Calculated properties

crystal & symmetry & functional & mean distance between the niobium site and the 10 closest atoms [Å] \\
\hline
monoclinic W₃NbGe₂Si₆ & C2/m & DFT-PBE & 2.678 \\